First-principles data

- adsorbate-free Co (0001) facet, surface Co atom (bonded to 9 Co, and to 2 C of the adsorbate; 0.2 Å above the adsorbate-free surface's top heavy atom) beside reacted EtI (split into C2H5 (on Co) and I (on Co)), coverage 1.19 per nm²: PBEsol ΔSCF on r2SCAN+rVV10 geometries (remark: its lab check passed, but had no case like this; other products may be lower; about the mean of a spin-split line) core-level Co 2p3/2 binding-energy shift (relative to the substrate's own line) -0.12 eV